Computed values

TaS4 (space group C2/c), at 300 K / r2SCAN+rVV10 / frequency below which heat is carried (50%) 40 cm-1 / frequency below which heat is carried (90%) 104 cm-1
CaAl4Te7 (space group Pmn21), at 600 K / r2SCAN+rVV10 / lattice thermal conductivity (a) 0.59 W/(m K) / lattice thermal conductivity (b) 0.91 W/(m K) / lattice thermal conductivity (c) 0.94 W/(m K)